Computed values

compound; case; theory; remark; soft-mode frequency along a [cm-1]; soft-mode frequency along b [cm-1]; soft-mode frequency along c [cm-1]; soft-mode share of the ionic permittivity along a; soft-mode share of the ionic permittivity along b; soft-mode share of the ionic permittivity along c
BaZrO₃ perovskite; (001) film at +1% biaxial strain, space group Fmmm, pseudocubic axes a ≤ b; DFT (PBEsol); "the same calculation in r2SCAN+rVV10 missed its lab check; its symmetry isn't settled; r2SCAN+rVV10 missed a lab check of how strain shifts anatase's soft mode"; 102; 92; 101; 0.59; 0.68; 0.55
rocksalt MgO/BeO (001) superlattice; 4 and 2 cation planes in turn, stress-free, space group Pmn21, pseudocubic axes a ≤ b; DFT-LDA; "the same calculation in r2SCAN+rVV10 missed its lab check; the rock-salt cell is probably only metastable"; 382; 382; 363; 0.25; 0.25; 0.44
rutile-phase TiO₂; (111) film at -3% biaxial strain, space group Cm, the ideal rutile cell's axes a ≤ b; DFT-LDA; "the same calculation in r2SCAN+rVV10 missed its lab check; functionals disagree on how polar it is; the cell is polar, so this may be a frozen ferroelectric's response; r2SCAN+rVV10 missed a lab check of how strain shifts anatase's soft mode; undoped rutile TiO2 comes out much too soft"; 42; 42; 42; 0.80; 0.80; 0.75
perovskite SrTiO3 with 4 Hf for Ti in 8 formula units; one quasi-random cell, stress-free, space group Cc, pseudocubic axes a ≤ b ≤ c; DFT (PBEsol); "the same calculation in r2SCAN+rVV10 missed its lab check; the cell is polar, so this may be a frozen ferroelectric's response; omits the quantum motion that keeps real SrTiO3 non-polar"; 74; 71; 71; 0.12; 0.23; 0.23
(001)-stacked superlattice of perovskite-structured SrTiO₃ and LaAlO₃; repeated bilayers of 3 and 1 cation planes, free of stress, P4bm symmetry, pseudocubic axes chosen so that a ≤ b; r2SCAN+rVV10; "this method missed its lab check; omits the quantum motion that keeps real SrTiO3 non-polar"; 113; 113; 140; 0.13; 0.13; 0.14
rutile TiO2 with 1 In for Ti and 1 V for Ti in 8 formula units; lowest arrangement found, stress-free, space group P1, the ideal rutile cell's axes a ≤ b; DFT-LDA; "the same calculation in r2SCAN+rVV10 missed its lab check; the cell is polar, so this may be a frozen ferroelectric's response; undoped rutile TiO2 comes out much too soft"; 201; 181; 195; 0.25; 0.18; 0.26
TiO₂/SiO₂ superlattice (rutile phase, (100) stacking); 2 and 1 cation planes in turn, stress-free, space group Pnnm, the ideal rutile cell's axes; r2SCAN+rVV10; "this method missed its lab check; undoped rutile TiO2 comes out much too soft"; 163; 189; 166; 0.20; 0.14; 0.71
anatase TiO2 with 2 Sc for Ti and 1 O vacancy in 24 formula units; lowest arrangement found, stress-free, space group Pmm2, the ideal anatase cell's axes a ≤ b; DFT-LDA; the same calculation in r2SCAN+rVV10 missed its lab check; 253; 252; 334; 0.24; 0.44; 0.38
anatase TiO2 with 5 Sn for Ti in 8 formula units; one quasi-random cell, stress-free, space group P2, the ideal anatase cell's axes a ≤ b; DFT-LDA; the same calculation in r2SCAN+rVV10 missed its lab check; 258; 258; 315; 0.20; 0.20; 0.16
LaScO₃ perovskite; (001) film, biaxial ε∥ = 0%, SG Pnma, pc axes a ≤ b; DFT (PBEsol); "the same calculation in r2SCAN+rVV10 missed its lab check; r2SCAN+rVV10 missed a lab check of how strain shifts anatase's soft mode"; 155; 134; 155; 0.30; 0.60; 0.30
(001)-stacked superlattice of perovskite-structured SrTiO₃ and BaTiO₃; 2 and 2 cation planes in turn, stress-free, space group Cm, pseudocubic axes a ≤ b; DFT-LDA; "the same calculation in r2SCAN+rVV10 missed its lab check; the cell is polar, so this may be a frozen ferroelectric's response; its symmetry isn't settled; omits the quantum motion that keeps real SrTiO3 non-polar"; 97; 97; 102; 0.49; 0.49; 0.58
Zr-alloyed CaTiO₃ perovskite with 3 Zr on the Ti sublattice per 8 formula units; single SQS, zero stress, space group P1, pseudocubic axes with a ≤ b ≤ c; DFT-LDA; "the same calculation in r2SCAN+rVV10 missed its lab check; the cell is polar, so this may be a frozen ferroelectric's response"; 75; 89; 205; 0.11; 0.44; 0.12
(La, Al) co-substituted perovskite CaTiO₃ (2 La on Ca sites and 2 Al on Ti sites per 8 formula units); single SQS, zero stress, space group P1, pseudocubic axes with a ≤ b ≤ c; r2SCAN+rVV10; "this method missed its lab check; the perovskite cell's tilts and polarity may come from its cation order; the cell is polar, so this may be a frozen ferroelectric's response"; 92; 92; 55; 0.17; 0.15; 0.11
Gd-doped, O-deficient anatase TiO₂ (2 Gd_Ti + 1 V_O in 8 f.u.); relaxed to zero stress, lowest-energy configuration sampled, SG P1, axes as in ideal anatase, a ≤ b; DFT-LDA; "the same calculation in r2SCAN+rVV10 missed its lab check; the anatase cell is probably only metastable; the anatase cell is partly reconstructed"; 55; 207; 55; 0.15; 0.09; 0.11
Pb-doped, O-deficient anatase TiO₂ (1 Pb_Ti + 1 V_O in 8 f.u.); lowest in energy of the configurations sampled, Cm structure relaxed to zero stress, undistorted anatase axes a ≤ b; DFT (PBEsol); "the same calculation in r2SCAN+rVV10 missed its lab check; the anatase cell is partly reconstructed; the cell is polar, so this may be a frozen ferroelectric's response"; 157; 49; 49; 0.32; 0.14; 0.13
anatase TiO₂ with 1 Ti replaced by Sn in a supercell of 16 formula units; stress-free P4̄m2 crystal, ideal anatase frame, a no longer than b; r2SCAN+rVV10; this method missed its lab check; 243; 243; 329; 0.64; 0.64; 0.69
(Al, F) co-doped rutile TiO₂ with 1 Al replacing Ti and 1 F replacing O in 8 formula units; epitaxial (110) film at a biaxial strain of -2%, most stable of the arrangements tested, Cm phase, in the ideal rutile frame with a ≤ b; r2SCAN+rVV10; "this method missed its lab check; the cell is polar, so this may be a frozen ferroelectric's response; r2SCAN+rVV10 missed a lab check of how strain shifts anatase's soft mode; undoped rutile TiO2 comes out much too soft"; 70; 70; 174; 0.36; 0.36; 0.13
perovskite SmScO3; stress-free, space group Pnma, pseudocubic axes a ≤ b ≤ c; DFT-LDA; the same calculation in r2SCAN+rVV10 missed its lab check; 148; 174; 174; 0.55; 0.28; 0.28
Ga-doped rutile TiO₂ with 1 Ga replacing Ti and 1 interstitial Li per 8 formula units; most favorable arrangement found, cell and ions relaxed, space group P1̄, axes referred to ideal rutile, a ≤ b; DFT-LDA; "the same calculation in r2SCAN+rVV10 missed its lab check; undoped rutile TiO2 comes out much too soft"; 61; 61; 127; 0.30; 0.11; 0.21
perovskite SrTiO3; (110) film clamped to the lattice of SrVO3, space group Imm2, pseudocubic axes a ≤ b; DFT (PBEsol); "the same calculation in r2SCAN+rVV10 missed its lab check; functionals disagree on whether it's polar; the cell is polar, so this may be a frozen ferroelectric's response; r2SCAN+rVV10 missed a lab check of how strain shifts anatase's soft mode; omits the quantum motion that keeps real SrTiO3 non-polar"; 54; 54; 137; 0.35; 0.35; 0.80
(W, N) co-doped rutile TiO₂ with 1 W replacing Ti and 2 N replacing O in 8 formula units; minimum-energy configuration among those examined, no residual stress, sp. gr. Cm, rutile parent-cell axes (a ≤ b); r2SCAN+rVV10; "this method missed its lab check; the cell is polar, so this may be a frozen ferroelectric's response; undoped rutile TiO2 comes out much too soft"; 44; 44; 61; 0.41; 0.41; 0.22
rock-salt MgO; (001) film at -2% biaxial strain, space group I4/mmm, pseudocubic axes a ≤ b; r2SCAN+rVV10; "this method missed its lab check; r2SCAN+rVV10 missed a lab check of how strain shifts anatase's soft mode"; 479; 479; 362; 1; 1; 1
RP-phase Sr₄Ti₃O₁₀; (001) film at +3% biaxial strain, space group Aea2, the ideal Ruddlesden-Popper cell's axes a ≤ b; r2SCAN+rVV10; "this method missed its lab check; the Ruddlesden-Popper cell can't hold tilts that may lower it; the cell is polar, so this may be a frozen ferroelectric's response; r2SCAN+rVV10 missed a lab check of how strain shifts anatase's soft mode"; 131; 131; 179; 0.33; 0.33; 0.24
TiO₂ in the rutile structure with Al on 2 of the Ti sites and 1 O site left vacant in 8 formula units; most energetically favorable configuration examined, (100) film epitaxially constrained to the RuO₂ lattice, symmetry P1, ideal rutile parent-cell axes; DFT (PBEsol); "the same calculation in r2SCAN+rVV10 missed its lab check; functionals give different space groups; the cell is polar, so this may be a frozen ferroelectric's response; r2SCAN+rVV10 missed a lab check of how strain shifts anatase's soft mode; undoped rutile TiO2 comes out much too soft"; 248; 248; 133; 0.17; 0.17; 0.15
a (001) superlattice of rutile TiO2 and HfO2; 2 and 2 cation planes in turn, stress-free, space group I-4, the ideal rutile cell's axes a ≤ b; r2SCAN+rVV10; "this method missed its lab check; functionals give different space groups; undoped rutile TiO2 comes out much too soft"; 85; 85; 236; 0.30; 0.30; 0.89
Al-doped rutile TiO₂ with 1 Al replacing Ti and 1 interstitial H per 8 formula units; space group P1, lowest-energy configuration sampled, fully relaxed at zero pressure, a ≤ b in the parent rutile frame; DFT (PBEsol); "the same calculation in r2SCAN+rVV10 missed its lab check; undoped rutile TiO2 comes out much too soft"; 74; 97; 94; 0.11; 0.32; 0.65
perovskite LaAlO3; (001) film at -3% biaxial strain, space group I4/mcm, pseudocubic axes a ≤ b; DFT-LDA; "the same calculation in r2SCAN+rVV10 missed its lab check; r2SCAN+rVV10 missed a lab check of how strain shifts anatase's soft mode"; 209; 209; 203; 0.72; 0.72; 0.75
(Sc, F) co-substituted perovskite SrTiO₃ (1 Sc on Ti sites and 1 F on O sites per 8 formula units); stress-free monoclinic Cm phase, most stable ordering found, pseudocubic frame with a ≤ b ≤ c; DFT-LDA; "the same calculation in r2SCAN+rVV10 missed its lab check; the cell is polar, so this may be a frozen ferroelectric's response; omits the quantum motion that keeps real SrTiO3 non-polar"; 79; 39; 39; 0.28; 0.13; 0.13
rutile TiO₂ with 2 Ti replaced by W, plus 1 Ti vacancy, per 8 formula units; most favorable arrangement found, cell and ions relaxed, space group C2/m, axes referred to ideal rutile, a ≤ b; DFT (PBEsol); "the same calculation in r2SCAN+rVV10 missed its lab check; undoped rutile TiO2 comes out much too soft"; 91; 91; 203; 0.33; 0.33; 0.14
Mg-alloyed BaTiO₃ perovskite with 1 Mg on the Ba sublattice per 8 formula units; unstressed P4mm structure, pseudo-cubic axes ordered a ≤ b ≤ c; DFT (PBEsol); "the same calculation in r2SCAN+rVV10 missed its lab check; the cell is polar, so this may be a frozen ferroelectric's response"; 85; 85; 153; 0.33; 0.33; 0.21
(N, F) co-doped anatase TiO₂ (1 N_O + 1 F_O in 8 f.u.); lowest arrangement found, stress-free, space group Cmm2, the ideal anatase cell's axes a ≤ b; r2SCAN+rVV10; this method missed its lab check; 262; 145; 291; 0.59; 0.16; 0.11
anatase TiO₂/GeO₂ (001) superlattice; period of 1 + 1 cation planes, relaxed to zero stress, I4̄m2 symmetry, axes a ≤ b referred to the ideal anatase cell; DFT (PBEsol); the same calculation in r2SCAN+rVV10 missed its lab check; 307; 307; 387; 0.26; 0.26; 0.11